DFT results

At the r2SCAN on r2SCAN+rVV10 geometries level, Tc-doped 2H-MoS$_{2}$ (P63/mmc) with 4.17% of Mo sites substituted (7.7×10²⁰ cm⁻³) (bulk, supercell with neutral dopants, fixed undoped r2SCAN+rVV10 lattice, Wyckoff site symmetry mm2, spin-orbit coupling omitted) (remark: not checked against measurements) shows a calculated band gap of the pristine host of 1.030 eV.
At the PBEsol level, the band of the skeletal bend at N bonded to two C and Si (mixed with the skeletal bend at Si bonded to two C, N and O; one mode per cell) at the reacting site after the step O-H* + SiMe3(NEt2) → O-SiMe2(NEt2)* + CH4 on amorphous SiO2 with 4.1 OH per nm² (1.5 nm² cell) (remark: such values missed their lab check in r2SCAN+rVV10; one small patch, and a learned potential made the glass; the product may have lower forms) shows a harmonic vibrational frequency of 534 cm^-1.
According to r2SCAN+rVV10, the etch step (*As)2(*AsH)GaBr → the surface without it + GaBr(g) (GaBr leaving; once the site has reacted with 1 HBr) on clean GaAs(110) surface (periodic slab with a lateral area of 1.35 nm²) (remark: not checked against measurements; a spin crossing wasn't calculated; a structure isn't fully relaxed; it's only for a move to another site; the saddle may be that of another motion) has an energy barrier of 2.65 eV and an E(TS) − E(adsorbed products) of 0.93 eV.
According to optB88-vdW//rev-vdW-DF2, *IrF$_{6}$ → *IrF$_{5}$ + *F on Ir(111) predosed with boron to 21.3 atoms nm⁻² (simulation cell of 1.03 nm² in the surface plane) (remark: the same calculation in rev-vdW-DF2 missed its lab check on clean surfaces' barriers; the surface itself rearranges; an adsorbed state may be short-lived; the search may have missed a lower arrangement of the layer) has an intrinsic activation energy of the surface step, from the adsorbed reactant of 0.06 eV.
At the ωB97M-V/SMD//B3LYP-D4 level, Si-O bond breaking by H$_{2}$O$_{2}$(aq), without O-O scission, in SiO$_{2}$ modeled as a SiF$_{3}$-OSiH$_{3}$ cluster (3 additional explicit water molecules, 1 M etchant, associative mechanism) (remark: this method missed its lab check; the change with temperature is unreliable) shows a ΔG‡ at 80 °C (maximum rise in G from the reactants or any prior minimum) of 69.6 kJ/mol and a log₁₀(k$_{TST}$/s⁻¹) per bond (80 °C, [etchant] = 1 M) of 2.6.
At the HSE06 level, H_i near the SiO$_{2}$/Al$_{0.25}$Ga$_{0.75}$N interface, both polar faces of Al$_{0.25}$Ga$_{0.75}$N (3.6 Å into amorphous SiO$_{2}$ from interface 1 (metal-polar Al$_{0.25}$Ga$_{0.75}$N(0001)/SiO$_{2}$), bonded to 1 O at charge +1 and to 1 Si at charge -1) (remark: one site in one model; the defect moves or rebonds away from this site; not converged with the cell's size; its depth differs with its charge; this method missed its lab check) shows an ε(+1/-1) − E$_{VBM}$, Al$_{0.25}$Ga$_{0.75}$N of 2.96 eV, an E$_{C}$ − E$_{t}$ (+1/-1, Al$_{0.25}$Ga$_{0.75}$N) of 0.76 eV, a thermodynamic transition level ε(+1/-1) relative to the valence band maximum of amorphous SiO$_{2}$ of 3.97 eV and an E$_{c}$ − E(+1/-1), amorphous SiO$_{2}$ of 3.50 eV.
According to ωB97X-D3(BJ), the product complex (PC) for the ligand exchange MoH(O)$_{2}$Cl(g) + SiH$_{4}$(g) → MoH$_{2}$(O)$_{2}$(g) + SiH$_{3}$Cl(g) (multiplicity = 1) has a r_Si–Cl (bond formed during the reaction) of 2.11 angstrom and a Si-Cl MBO (bond formed on reaction) of 0.93.
At the rev-vdW-DF2 level, bond scission Si$_{3}$H$_{8}$* → SiH$_{3}$SiH$_{2}$SiH$_{2}$* + H* on Ru/Si-terminated CsCl-structure RuSi(110) bearing 6.2 coadsorbed CO per nm² (simulation cell of 0.97 nm² in the surface plane) (remark: this method missed its lab check on clean surfaces' barriers) shows a transition-state energy relative to the separately adsorbed products of 0.97 eV, a transition-state energy referenced to the vapor-phase reactant of -0.60 eV and a transition-state destabilisation relative to the clean surface, both energies referenced to the gas (positive = less stable) of 2.52 eV.